Simulation summary

RPBE//r2SCAN+rVV10 run on α-quartz SiO2(0001) with 9.7 Q2 silanols (OH groups) per nm², etch step (*O)2Si(OH)2 + HF(g) → (*O)2SiF(OH) + H2O(g) (HF replacing OH), periodic surface cell, 1.44 nm² in area (remark: r2SCAN+rVV10 missed its lab check on barriers) finished: intrinsic activation energy (relative to the adsorbed reactant) = 1.21 eV, ETS relative to the separated reactants = 0.92 eV, energy barrier of the back reaction from the adsorbed products = 1.33 eV
r2SCAN+rVV10 run on otherwise Cl-covered Si(001)-2×1, reaction AlCl3(g) → AlCl2* + Cl* (dissociative adsorption) at the two atoms of one dimer (bare Si and bare Si), 2.36 nm² cell (remark: this method missed its lab check on barriers) finished: Ea (from the adsorbed state) = 0.13 eV, energy of the transition state with respect to the infinitely separated reactants = -1.85 eV, reverse barrier height = 0.12 eV